Calculated properties

MoSTe (space group Pm, monoclinic) by LAK -> electronic density of states near the Fermi level (within about 0.4 eV) 0.286 states/eV per atom
Ba2SnTiO6 (space group Amm2, orthorhombic), neutral missing Ba atom (VBa), 30-atom supercell by DFT-r2SCAN (remark: doubtful) -> total magnetic moment per cell 2 μB
ScCoSi (space group Pnma), (010) surface, 8.0 Å film by DFT-r2SCAN -> electronic density of states near the Fermi level (within about 0.2 eV) 0.823 states/eV per atom
BiSb5Te9 (space group Cm), sheet, 2 layers by HSEsol -> calculated band gap Eg 0.74 eV
Ti3Ta5C4 (space group P3m1), Zr substituting for Ti (site 3 of 3), 16.7% Zr by DFT-PBE -> electronic density of states near the Fermi level (within about 0.4 eV) 0.620 states/eV per atom
ordered Sc0.5In0.5N (001) surface (space group I4_1/amd, tetragonal), t_film = 6.8 Å by DFT-PBEsol -> electron affinity (EA) 3.74 eV
NaC (110) surface (space group I4_1/acd, tetragonal), t_film = 12.0 Å by PBE+D4 -> calculated band gap Eg 3.32 eV
WN (space group P6_3/mmc, hexagonal), neutral missing W atom (VW) (site 2 of 2), 32-atom supercell by RPBE -> electronic density of states near the Fermi level (within about 0.4 eV) 0.316 states/eV per atom